| compound | system | theory | remark | shortest Cu-Cu bond distance [Å] | maximum bond distance r$_{max}$(Cu–Cu) [Å] | Cu–Al bond length to the adsorbate [Å] |
|---|---|---|---|---|---|---|
| pristine Cu(111) | surface Cu atom (bonded to 9 Cu, and to Al of the adsorbate; level with the adsorbate-free surface's top heavy atom) beside intact adsorbed AlH3(NEtMe2), surface coverage 1.14 nm⁻² | r²SCAN+rVV10 | at best metastable, as a reacted form is lower | 2.47 | 2.57 | 2.76 |